| Compound | Space group | Functional | Remark | Result | measured |
|---|---|---|---|---|---|
| Y$_{2}$AgIn | P4/mmm, no. 123 | r2SCAN | metallic, and in good metals electrons carry most of the heat | bulk over shear modulus 2.10; longitudinal sound speed 4.08 km/s; transverse sound speed 2.20 km/s; mean sound speed 2.46 km/s; Debye temperature 250 K; minimum lattice thermal conductivity 0.55 W/(m K) | - |
| NbCo$_{2}$Zn | P4/mmm, no. 123 | r2SCAN | - | electrons per atom (filled shells, Nb 4d) 4.4; band centre from the Fermi level (filled shells, Nb 4d) -2.82 eV; electrons per atom (filled shells, Co 3d) 7.9; band centre from the Fermi level (filled shells, Co 3d) -2.25 eV; electrons per atom (filled shells, Zn 3d) 10; band centre from the Fermi level (filled shells, Zn 3d) -7.27 eV | - |
| BaAu$_{2}$SiS$_{4}$ | I222, no. 23 | HSE06 | - | theoretical least direct gap 2.11 eV; theoretical band gap with spin-orbit coupling 1.63 eV; theoretical least direct gap with spin-orbit coupling 2.05 eV | - |
| 6H-ZnSe | P6$_{3}$mc, no. 186 | r2SCAN | - | shear modulus 30.0 GPa; Young's modulus 78.0 GPa; Poisson ratio 0.30; density 5.27 g/cm³; hydrostatic bulk modulus 65.1 GPa; universal anisotropy index 0.17 | ZnSe (F-43m): shear modulus 29 GPa (polycrystal, 298 K), Young's modulus 70.3 GPa (polycrystal, CVD), density 5.263 g/cm³; ZnSe (zinc blende, F-43m): Poisson's ratio 0.28; ZnSe (zincblende, F-43m): bulk modulus 62 GPa (ultrasonic) |
| CaPt$_{4}$Zn$_{4}$ | P4$_{2}$/nmc, no. 137 | r2SCAN | - | width of hyperbolic range 0.00 eV; mean interband ε2 from 800 to 2500 nm 30 | - |
| monoclinic RbTaO$_{3}$ | C2/m, no. 12 | r2SCAN | - | elastic constant (C46) 8.4 GPa | - |
| CaPd$_{4}$Pt$_{2}$ | I4/mmm, no. 139 | r2SCAN | - | interband ε2 (0.5 eV) 79; interband ε2 (0.75 eV) 34; interband ε2 (1 eV) 31; interband ε2 (1.25 eV) 25; interband ε2 (1.5 eV) 22; interband ε2 (2 eV) 15 | - |
| La$_{4}$YS$_{4}$ | I4/m, no. 87 | r2SCAN+rVV10 | - | field gradient Vzz (S) 0.56 ×10²¹ V/m²; field gradient's asymmetry (S) 0.74; quadrupole coupling size (S) 0.944 MHz; highest NQR line (S) 0.514 MHz | - |
| Hg$_{2}$BrF$_{3}$ | C2/m, no. 12 | r2SCAN+rVV10 shifted to the HSE06 gap | - | refractive index at long wavelengths 1.98; electronic permittivity 3.92; refractive index at 589 nm 2.06; birefringence at long wavelengths 0.207; birefringence at 589 nm 0.241; onset of direct absorption at 1 per μm 2.72 eV | - |
| KZrF$_{5}$ | P-1, no. 2 | r2SCAN | - | hole mass (along a) 19 m_e | - |
| NiTi$_{2}$O$_{5}$ | Cmcm, no. 63 | HSE06 | - | theoretical band gap 3.33 eV | - |
| Y$_{2}$MnNi$_{3}$As$_{4}$ | P-4m2, no. 115 | r2SCAN | - | volume 16.5 Å³/atom | - |
| Pd4CuAl5 | P4/mmm | r2SCAN | - | field gradient Vzz (Cu) -1.99 ×10²¹ V/m²; field gradient's asymmetry (Cu) 0.00; quadrupole coupling size (Cu) 10.6 MHz; highest NQR line (Cu) 5.29 MHz | - |
| Rb$_{2}$CrCl$_{2}$F$_{4}$ | I4/mmm, no. 139 | r2SCAN+U shifted to the HSE06 gap | - | refractive index at long wavelengths 1.64; electronic permittivity 2.69; refractive index at 589 nm 1.67; birefringence at long wavelengths 0.099; birefringence at 589 nm 0.118; onset of direct absorption at 1 per μm 4.93 eV | - |
| MnP5O15 | P21/m | r2SCAN+U+rVV10 | - | hole mass (at 21° from a) 18 m_e; hole mass (at 2° from [101]) 32 m_e; hole mass (along b) 37 m_e | - |
| Y$_{3}$Pt$_{2}$AgIn$_{3}$ | P-62m, no. 189 | r2SCAN | - | mean Bader charge (Y) 1.73 e; mean Bader charge (Pt) -1.88 e; mean Bader charge (Ag) -0.91 e; mean Bader charge (In) -0.17 e | - |